Calculated properties

At the MACE-MPA-0+D3(BJ) (machine-learned potential) level, ordered Ba₀.₅Sr₀.₅Zr₀.₅Ti₀.₅O₃ (I4̄) shows a θD from elastic constants of 526.9 K.